{"compound": "Mo2O2Br7Cl", "space_group": "P1", "method": "r2SCAN+D3(BJ)", "me* [m0]": 0.94}
{"compound": "CdAlGaSe3Te", "space_group": "P1", "method": "PBEsol", "me* [m0]": 0.15}